DFT results

formula; space group; system; method; remark; dopant acceptor ionisation energy from the valence-band edge [eV]; deepest defect level measured from the nearest band edge [eV]
orthorhombic Rb₅Li₄CuMg₂Zn₃TeS₉; Imm2; P substituting for S; r2SCAN+rVV10, against HSE06's band edges; -; 0.39; 0.39
MgAu2HfO4; C2/c; N on O's site; r2SCAN, against HSE06's band edges; -; 0.33; 0.33
monoclinic Ca₄In₇RhO₁₆; Pm; Cd substituting for In; r2SCAN, against HSE06's band edges; -; 0.68; 0.68
tetragonal BaNd₂PdO₅; P4/mbm; Ca substituting for Nd; r2SCAN+rVV10, against HSE06's band edges; 4f levels left out; 0.69; 0.69
triclinic HfZr₃Sn₄O₁₂; P1; N substituting for O; r2SCAN+rVV10, against HSE06's band edges; -; 0.42; 0.42
Mg3ZnO4; C2/m; Li on Mg's site; r2SCAN, against HSE06's band edges; -; 0.39; 0.39
BaY2PdO5; P4/mbm; Ca on Y's site; r2SCAN+rVV10, against HSE06's band edges; -; 0.62; 0.62
trigonal Al₁₄As₃P₁₁; P3; Si substituting for P; r2SCAN+rVV10, against HSE06's band edges; -; 0.75; 0.75
trigonal Cd₄(BH₄)I₇; P3m1; Na substituting for Cd; r2SCAN+rVV10, against HSE06's band edges; -; 0.78; 0.78
cubic ordered BeSe₀.₂₅S₀.₇₅; P4̄3m; P substituting for S; r2SCAN+rVV10, against HSE06's band edges; -; 1.43; 1.43
tetragonal ZnBe₃Se₄; I4̄2m; As substituting for Se; r2SCAN+rVV10, against HSE06's band edges; -; 1.09; 1.09
tetragonal Al₂TeO₆; P4₂/mnm; Sb substituting for Te; r2SCAN+rVV10, against HSE06's band edges; -; 0.95; 0.95